Simulation summary

With AM05, we obtain for CdHgZn2Te2Se2 (space group P2) an energy of mixing from CdHgZn2Se4 and CdHgZn2Te4 in the P-42m structure of 16.95 meV/atom.